DFT results

compound & symmetry & system & theory & softest optical mode frequency at q = 0 (negative if unstable) [cm^-1] \\
\hline
Ca3MgCu2 & P4/mmm & +0.5% biaxial strain in the (100) plane & DFT-PBEsol & 70.32 \\